First-principles data

crystal & space group & case & functional & remark & result \\
\hline
hexagonal yttrium ruthenium phosphide (YRu$_6$P$_4$) & #187 & neutral Ru vacancy defect (11-fold site), cell size N$_{atoms}$ = 33 & r²SCAN & - & DOS within ~0.4 eV of E$_F$ 0.481 states/eV per atom \\
triclinic In$_2$Ga$_2$SSe$_3$ & #1 & As at the S position (site 2 of 2), 1-in-4 replacement & HSE06+D3(BJ) & doubtful & net μ$_{spin}$ per cell 0.500 μB; largest on-site spin moment 0.146 μB \\
Sr3Ru4Sn4 & I-42m & neutral Sr interstitial, 33-atom cell & r²SCAN & - & DOS within ~0.4 eV of E$_F$ 0.645 states/eV per atom \\
Pd2In3 & - & (100) film, about 11 Å thick, with Sn for the outermost In & HSE & - & calculated electronic band gap 0.0 eV \\
orthorhombic Pb$_2$Cd$_6$Se$_4$Te$_3$S & #42 & - & WC & doubtful: it includes the strain energy of another functional's geometry & formation enthalpy -0.4 eV per atom \\
(10$\bar{1}$0)-oriented hexagonal Ta-Ir-Co compound TaIrCo surface & #194 & t$_{film}$ = 7.3 Å & r²SCAN & - & WF 3.7 eV \\
tetragonal Sr$_2$SnO$_4$ (distrontium stannate) & #138 & Rh at the Sr position, 1-in-8 replacement & GGA-PBEsol & - & net μ$_{spin}$ per cell 1 μB; largest on-site spin moment 0.666 μB \\
rhombohedral PbSnO$_3$ (lead metastannate) & #148 & (11$\bar{2}$0) surface plane, t$_{film}$ = 5.5 Å & LDA & doubtful: it includes the strain energy of another functional's geometry & surface formation energy 0.8 J/m² \\